Crystal	Symmetry	System	Method	r2SCAN E_ads(NH₃, molecular) [eV]
Nd2YTaN4	C2/c	(20-1) surface	DFT-r2SCAN	-0.71